DFT results

At the DFT-HSE06 level, W₂MnPtNi₂ in P4mm (-1.6% (100) biaxial strain) shows a D(E) averaged from about 0.4 eV below to about 0.4 eV above EF of 0.511 states/eV per atom and a maximum local spin moment of 3.893 μ_B.

At the DFT-r2SCAN level, SrCaPt₆Al₄ in P6/mmm (remark: doubtful) shows a D(E) averaged from about 0.4 eV below to about 0.4 eV above EF of 0.253 states/eV per atom.

According to DFT-HSE06, K₄WO₅ in I4 has an E_form of -1.93 eV per atom.

According to DFT-HSE06, Cs₂TlRhCl₆ in Fm3̄m has a calculated electronic band gap of 3.13 eV.